Compound	Space group	Case	Theory	Remark	Result	experiment
TiMnRhPb	F-43m, no. 216	-	r²SCAN	-	electronic DOS in a window of about ±0.2 eV centered on the Fermi energy 0.157 states/eV per atom; average Fermi velocity 1.714 10⁵ m/s	-
AuAgIn<sub>3</sub>Sn	Pmm2, no. 25	pressurized to 3 GPa	r2SCAN+SOC	-	electronic DOS in a window of about ±0.2 eV centered on the Fermi energy 0.341 states/eV per atom	-
CaNiCuSi	P-6m2, no. 187	-	SCAN	-	electronic DOS in a window of about ±0.2 eV centered on the Fermi energy 0.432 states/eV per atom	-
MgGa	R-3m	-	GGA-PBEsol	-	electronic DOS in a window of about ±0.2 eV centered on the Fermi energy 0.362 states/eV per atom; average Fermi velocity 11.78 10⁵ m/s; direction-averaged ω<sub>p</sub> 9.199 eV; in-plane Drude plasma frequency 9.552 eV; Drude plasma frequency for light polarized along c 8.451 eV; mean ρ<sub>0</sub> × λ over crystal directions 7.646 10⁻¹⁶ Ω m²	-
Sn<sub>2</sub>Si<sub>3</sub>C<sub>4</sub>Ge	I-4m2, no. 119	-	PBEsol+SOC	-	electronic DOS in a window of about ±0.2 eV centered on the Fermi energy 0.136 states/eV per atom	-
Mg<sub>2</sub>VTaN<sub>4</sub>	P2/m, no. 10	at the lattice parameters of Mg<sub>2</sub>TiTaN<sub>4</sub>	r²SCAN	-	electronic DOS in a window of about ±0.2 eV centered on the Fermi energy 0.249 states/eV per atom; spin polarization near E<sub>F</sub> 73.31 %; maximum local spin moment 1.464 μB	-
MnO	P6<sub>3</sub>mc, no. 186	-	SCAN	not the ground state	electronic DOS in a window of about ±0.2 eV centered on the Fermi energy 0.054 states/eV per atom; spin polarization near E<sub>F</sub> 100 %; maximum local spin moment 4.505 μB	MnO (Fm-3m): ordered moment 5 μB (for Mn, neutron diffraction)
La<sub>2</sub>AuSi<sub>3</sub>	P-6m2, no. 187	-	HSE	-	electronic DOS in a window of about ±0.2 eV centered on the Fermi energy 0.441 states/eV per atom	-
RbNaIn2Si2	P4mm	on the lattice of KNaIn2Si2	r2SCAN+SOC	-	electronic DOS in a window of about ±0.2 eV centered on the Fermi energy 0.172 states/eV per atom	-
Zr<sub>3</sub>CoPtNiAl<sub>3</sub>	P-6, no. 174	-	r2SCAN+rVV10	-	electronic DOS in a window of about ±0.2 eV centered on the Fermi energy 0.430 states/eV per atom	-
YAu<sub>2</sub>Si<sub>2</sub>	I4/mmm, no. 139	-	r²SCAN	-	electronic DOS in a window of about ±0.2 eV centered on the Fermi energy 0.229 states/eV per atom	-
L21 HfPd<sub>2</sub>Sn	-	at the lattice parameters of TiPd<sub>2</sub>Sn	r²SCAN	-	electronic DOS in a window of about ±0.2 eV centered on the Fermi energy 0.359 states/eV per atom; average Fermi velocity 5.860 10⁵ m/s	-
WZrGe<sub>2</sub>	P-6m2, no. 187	at the lattice parameters of WTiGe<sub>2</sub>	DFT-LDA	doubtful	electronic DOS in a window of about ±0.2 eV centered on the Fermi energy 0.533 states/eV per atom	-
NbVW	I4mm, no. 107	at the lattice parameters of VCrW	r²SCAN	-	electronic DOS in a window of about ±0.2 eV centered on the Fermi energy 0.783 states/eV per atom; average Fermi velocity 5.814 10⁵ m/s	-
Hf<sub>2</sub>S	P6<sub>3</sub>/mmc, no. 194	+1.2% axial strain in the [11-20] direction	r²SCAN	doubtful	electronic DOS in a window of about ±0.2 eV centered on the Fermi energy 0.406 states/eV per atom	-
YNi<sub>2</sub>Si<sub>2</sub>	I4/mmm, no. 139	+1% isotropic strain within the (110) plane	DFT-LDA	-	electronic DOS in a window of about ±0.2 eV centered on the Fermi energy 0.638 states/eV per atom; strain energy E<sub>s</sub> 2.386 meV/atom; average in-plane stress (tensile positive) 2.545 GPa	-
Ti<sub>4</sub>GaC<sub>2</sub>Se	P-6m2, no. 187	-	HSE12	-	electronic DOS in a window of about ±0.2 eV centered on the Fermi energy 0.169 states/eV per atom	-
Au<sub>4</sub>Zn<sub>2</sub>Al	I4/mmm, no. 139	-	GGA-PBEsol	-	electronic DOS in a window of about ±0.2 eV centered on the Fermi energy 0.291 states/eV per atom	-
LaCuSn	P6<sub>3</sub>mc, no. 186	-	PBEsol+SOC	-	electronic DOS in a window of about ±0.2 eV centered on the Fermi energy 0.215 states/eV per atom	-
IrPt2Pd	P4/mmm	-	GGA-PBEsol	-	electronic DOS in a window of about ±0.2 eV centered on the Fermi energy 1.701 states/eV per atom; average Fermi velocity 2.992 10⁵ m/s; Hill-averaged shear modulus G<sub>H</sub> 94.23 GPa; Hill-averaged Young's modulus 254.3 GPa; elastic modulus C<sub>11</sub> 397.5 GPa; elastic modulus C<sub>12</sub> 217.7 GPa	-
Ti<sub>6</sub>Ga<sub>2</sub>C	Fm-3m, no. 225	-	BLYP	-	electronic DOS in a window of about ±0.2 eV centered on the Fermi energy 1.510 states/eV per atom; maximum local spin moment 0.000 μB	-
TiZr<sub>2</sub>Al	I4/mmm, no. 139	-	HSE	-	electronic DOS in a window of about ±0.2 eV centered on the Fermi energy 0.670 states/eV per atom; average Fermi velocity 3.887 10⁵ m/s	-
AuIn<sub>2</sub>Pd<sub>2</sub>Sb	R-3m, no. 166	-	optPBE-vdW	-	electronic DOS in a window of about ±0.2 eV centered on the Fermi energy 0.535 states/eV per atom	-
Hf<sub>3</sub>Ru<sub>2</sub>Cu	P4/mmm, no. 123	-	GGA-PBEsol	-	electronic DOS in a window of about ±0.2 eV centered on the Fermi energy 0.517 states/eV per atom	-
BaNi	P6<sub>3</sub>/mmc, no. 194	-	DFT-LDA	-	electronic DOS in a window of about ±0.2 eV centered on the Fermi energy 0.802 states/eV per atom	-
Sr2GaGe	Amm2	on the lattice of Ca2GaGe	r²SCAN	-	electronic DOS in a window of about ±0.2 eV centered on the Fermi energy 0.369 states/eV per atom; average Fermi velocity 3.309 10⁵ m/s; direction-averaged ω<sub>p</sub> 2.189 eV; mean ρ<sub>0</sub> × λ over crystal directions 38.57 10⁻¹⁶ Ω m²	-
GaB	R3m	-	GGA-PBEsol	-	electronic DOS in a window of about ±0.2 eV centered on the Fermi energy 0.216 states/eV per atom; average Fermi velocity 12.07 10⁵ m/s; direction-averaged ω<sub>p</sub> 9.154 eV; in-plane Drude plasma frequency 8.493 eV; Drude plasma frequency for light polarized along c 10.35 eV; mean ρ<sub>0</sub> × λ over crystal directions 8.364 10⁻¹⁶ Ω m²	-
Sr<sub>2</sub>CuZnO<sub>4</sub>	P4/mmm, no. 123	at the lattice parameters of Ba<sub>2</sub>CuZnO<sub>4</sub>	GGA-PBEsol	-	electronic DOS in a window of about ±0.2 eV centered on the Fermi energy 0.089 states/eV per atom	-
Ga<sub>3</sub>AlN<sub>2</sub>Sb<sub>2</sub>	Cm, no. 8	-	HSE	doubtful	electronic DOS in a window of about ±0.2 eV centered on the Fermi energy 0.090 states/eV per atom	-
VZn<sub>3</sub>	P6<sub>3</sub>/mmc, no. 194	-	AM05	-	electronic DOS in a window of about ±0.2 eV centered on the Fermi energy 0.653 states/eV per atom; maximum local spin moment 0.530 μB	-
ScIn<sub>2</sub>Al	I-4m2, no. 119	-	r2SCAN-L	-	electronic DOS in a window of about ±0.2 eV centered on the Fermi energy 0.568 states/eV per atom; average Fermi velocity 6.469 10⁵ m/s	-
CaPdGa<sub>6</sub>	P4/mmm, no. 123	at the lattice parameters of CaPdAl<sub>6</sub>	DFT-LDA	-	electronic DOS in a window of about ±0.2 eV centered on the Fermi energy 0.297 states/eV per atom	-